First-principles data

the gas-phase dissociation RuCp(CO) → Ru(CO) + Cp; r²SCAN-D4//ωB97X-D3(BJ) (remark: not checked against measurements); bond cleavage energy at 0 K: 3.49 eV
gas-phase dissociation MoOCl(NEtMe) → MoCl(NEtMe) + O; PBE0-D3(BJ)//ωB97X-D3(BJ) (remark: not checked against measurements; a ground state's spin is unsure); bond cleavage energy at 0 K: 6.33 eV
the gas-phase dissociation WF6(NMe3) → WF6 + NMe3; B2GP-PLYP-D3(BJ)//ωB97X-D3(BJ) (remark: not checked against measurements); bond cleavage energy at 0 K: 0.52 eV
the gas-phase dissociation GeMe3(NSi2H6) → GeMe3 + NSi2H6; r²SCAN-D4//ωB97X-D3(BJ) (remark: not checked against measurements); bond cleavage energy at 0 K: 3.88 eV